Computed values

WC predicts that tetragonal copper nitroprusside (FeCuC₅N₆O) has a net moment of 0.1 μB per atom.

hybrid DFT (HSE06) gives Mn₂Rh₃Sb in #164 (+3% (0001) biaxial strain) a net moment of 1.7 μB per atom.

LAK predicts that Mg2Sc2Co in I4/mmm (remark: doubtful: it relaxed to a cell whose proportions differ from the given one's by over 8%) has a net moment of 0.2 μB per atom.

DFT (r2SCAN) predicts that Co₄Ag₃ in #139 (remark: doubtful: it relaxed to a cell whose proportions differ from the given one's by over 8%) has a net moment of 1.1 μB per atom.

DFT (r2SCAN) gives V₃Ru₂Fe₂ in #12 (spiral magnetic structure, 120° turn angle) a net moment of 0.0 μB per atom.

DFT (r2SCAN) predicts that TaMoFe₄ in #164 (+2.4% (0001) biaxial strain) has a net moment of 1.4 μB per atom.

optB88-vdW gives Ta2VSnSe8 in P3m1 (-3% uniaxial strain along [11-20]) a net moment of 0.1 μB per atom.

hybrid DFT (HSE06) predicts that Ni3Pt4Cu in P4/mmm (at 2.5 GPa) has a net moment of 0.6 μB per atom.

MGGAC gives Mn₂Ga₂Si in #164 (-1% (0001) biaxial strain) a net moment of 0.9 μB per atom.

DFT (LDA) gives Ti2Co3Al in P4/mmm a net moment of 0.0 μB per atom.

DFT (r2SCAN) gives Co₄PtPd₂Ni₃ in #99 (under 15 GPa pressure) a net moment of 1.1 μB per atom.

DFT (PBEsol) gives LiSmAu₂P₂ in #164 a net moment of 0.9 μB per atom.